Compound; System; Theory; Newly formed Cu-N bond length in the product [angstrom]
Cu2O(100) with 5.6 bridging OH per nm² (a model of copper's native oxide); reaction OH* + aniline → NHPh* + H2O, 1.43 nm² cell; r²SCAN+rVV10; 1.91